DFT results

HfSi₂C₃ [P3m1, no. 156]; PET-OMat-S (machine-learned potential); c44 30.31 GPa; Poisson's ratio from the Hill-averaged bulk and shear moduli 0.311; polycrystalline longitudinal sound velocity 6.692 km/s; transverse sound velocity v_t of the polycrystalline aggregate 3.503 km/s; θ_D from the mean sound velocity 504.7 K
Rb₂ScAgCl₆ [P4/mmm, no. 123]; PET-OMat-S (machine-learned potential); c44 7.10 GPa
tetragonal ZrO₂; PET-OMAD-S (machine-learned potential); c44 40.77 GPa; Poisson's ratio from the Hill-averaged bulk and shear moduli 0.308; polycrystalline longitudinal sound velocity 6.865 km/s; transverse sound velocity v_t of the polycrystalline aggregate 3.616 km/s; θ_D from the mean sound velocity 539.9 K; vs experiment: Poisson's ratio 0.31 (tetragonal, TZP ceramic); ZrO2 (phase not stated): longitudinal speed of sound 7020 m/s (ceramic, sample density 5.70 g/cm3), transverse speed of sound 3660 m/s, or 3.66 km/s (ceramic, sample density 5.70 g/cm3)
HgPbS2 [P4/mmm]; PET-MAD-S 1.6 (machine-learned potential); c44 18.80 GPa; Poisson's ratio from the Hill-averaged bulk and shear moduli 0.324; polycrystalline longitudinal sound velocity 3.411 km/s; transverse sound velocity v_t of the polycrystalline aggregate 1.742 km/s; θ_D from the mean sound velocity 201.2 K